According to hybrid DFT (HSE06), F on S's site in BaGeSiS4 (P21/m) (site 4f at 0.29 0.5 0.59) has a transition level above valence band (+1/-1) of 2.10 eV and a transition level below conduction band (+1/-1) of 1.29 eV. According to DFT (r2SCAN), Zr3P(100) surface (P42/n, No. 86) (terminated by Zr over P) has a tensile surface stress averaged over directions of 1.7 N/m. At the DFT (r2SCAN) level, the (21-30) surface of Sm2Mn12P7 (P-6) (ending in Mn over P (out of MnP), Mn, P, Mn, Mn (out of MnP), Mn and SmMnP and, on the other side, ending in Mn over P (out of MnP), Mn (out of MnP) and Mn) shows a mean surface energy of 1.59 J/m² and a mean tensile surface stress averaged over directions of 0.3 N/m. At the r2SCAN+rVV10 with HSE06 band edges level, the point defect F_S in MgCd2Se2S (Cmc21, No. 36) (remark: further charges may be stable) shows a transition level above valence band (+1/-1) of 1.98 eV and a transition level below conduction band (+1/-1) of 0.49 eV.